DFT results

Sc5Rh6In (Cmmm) / r²SCAN / reflectance (450 nm) 31 % / reflectance (550 nm) 45 % / reflectance (633 nm) 54 % / reflectance (650 nm) 56 %
intermetallic Ag4Al5 (P-1) / r²SCAN / reflectance (450 nm) 75 % / reflectance (550 nm) 79 % / reflectance (633 nm) 81 % / reflectance (650 nm) 81 %
intermetallic BaGa4 (I4/mmm) / r²SCAN / reflectance (450 nm) 62 % / reflectance (550 nm) 57 % / reflectance (633 nm) 58 % / reflectance (650 nm) 58 %
intermetallic La3Ga2Sn3 (Cmcm) / r²SCAN / reflectance (450 nm) 49 % / reflectance (550 nm) 53 % / reflectance (633 nm) 54 % / reflectance (650 nm) 53 %
YRu2SiP (I4mm) / r²SCAN / reflectance (450 nm) 38 % / reflectance (550 nm) 44 % / reflectance (633 nm) 44 % / reflectance (650 nm) 45 %
hexagonal Laves phase TbOs2 / r²SCAN / reflectance (450 nm) 58 % / reflectance (550 nm) 62 % / reflectance (633 nm) 64 % / reflectance (650 nm) 63 %
intermetallic ZrAu6In (Pmm2) / r²SCAN / reflectance (450 nm) 55 % / reflectance (550 nm) 55 % / reflectance (633 nm) 58 % / reflectance (650 nm) 58 %
Sr2ErReO6 (strontium erbium rhenium oxide) (Fm-3m) / r²SCAN / reflectance (450 nm) 13 % / reflectance (550 nm) 11 % / reflectance (633 nm) 9 % / reflectance (650 nm) 9 %
intermetallic Zr2Pd2Ga3 (C2/m) / r²SCAN / reflectance (450 nm) 52 % / reflectance (550 nm) 57 % / reflectance (633 nm) 58 % / reflectance (650 nm) 58 %
Ti6BTe2 (P-62m) / r²SCAN / reflectance (450 nm) 46 % / reflectance (550 nm) 54 % / reflectance (633 nm) 56 % / reflectance (650 nm) 57 %
intermetallic Ca3CuIn3Sn2 (P-62m) / r²SCAN / reflectance (450 nm) 53 % / reflectance (550 nm) 58 % / reflectance (633 nm) 65 % / reflectance (650 nm) 65 %
intermetallic La2ZnAl3 (Fmmm) / r²SCAN / reflectance (450 nm) 51 % / reflectance (550 nm) 53 % / reflectance (633 nm) 55 % / reflectance (650 nm) 55 %
intermetallic VCo2Ir (P4/mmm) / r²SCAN / reflectance (450 nm) 67 % / reflectance (550 nm) 69 % / reflectance (633 nm) 67 % / reflectance (650 nm) 67 %
intermetallic SrCa3Al8 (R3m) / r²SCAN / reflectance (450 nm) 62 % / reflectance (550 nm) 51 % / reflectance (633 nm) 59 % / reflectance (650 nm) 60 %
Sr2AgGaN (P21/m) / r²SCAN / reflectance (450 nm) 32 % / reflectance (550 nm) 38 % / reflectance (633 nm) 45 % / reflectance (650 nm) 45 %
Ba2YPtO6 (barium yttrium platinum oxide) (Fm-3m) / r²SCAN / reflectance (450 nm) 12 % / reflectance (550 nm) 11 % / reflectance (633 nm) 9 % / reflectance (650 nm) 10 %
intermetallic MnNi2Ir (P4/mmm) / r²SCAN / reflectance (450 nm) 65 % / reflectance (550 nm) 64 % / reflectance (633 nm) 62 % / reflectance (650 nm) 62 %
TaNbSe (tantalum niobium selenide) (P4/nmm) / r2SCAN+rVV10 / reflectance (450 nm) 40 % / reflectance (550 nm) 48 % / reflectance (633 nm) 52 % / reflectance (650 nm) 54 %
intermetallic BaPd2Ag (R-3m) / r²SCAN / reflectance (450 nm) 43 % / reflectance (550 nm) 40 % / reflectance (633 nm) 48 % / reflectance (650 nm) 49 %
Cu6AmO8Cl (Fm-3m) / r2SCAN+U / reflectance (450 nm) 24 % / reflectance (550 nm) 23 % / reflectance (633 nm) 23 % / reflectance (650 nm) 23 %
ErCd (Pm-3m) / r²SCAN / reflectance (450 nm) 49 % / reflectance (550 nm) 49 % / reflectance (633 nm) 51 % / reflectance (650 nm) 51 %
Y2MgSb4 (yttrium magnesium antimonide) (P-4m2) / r2SCAN+rVV10 / reflectance (450 nm) 43 % / reflectance (550 nm) 41 % / reflectance (633 nm) 41 % / reflectance (650 nm) 40 %
SrZn4Sn3 (P4/mmm) / r²SCAN / reflectance (450 nm) 63 % / reflectance (550 nm) 56 % / reflectance (633 nm) 54 % / reflectance (650 nm) 55 %
Y3Ga2Ge3 (I4cm) / r²SCAN / reflectance (450 nm) 53 % / reflectance (550 nm) 54 % / reflectance (633 nm) 57 % / reflectance (650 nm) 58 %